First-principles data

Crystal, Symmetry, Functional, Remark, ΔE_mix vs. Fm-3m Ir and Fm-3m Co [meV atom⁻¹]
CoIr, P4/mmm, r2SCAN meta-GGA, doubtful: the cell and its end members may not have kept one structure, 94.40
CoIr3, Pm-3m, PET-OMat-S (machine-learned potential), -, 33.81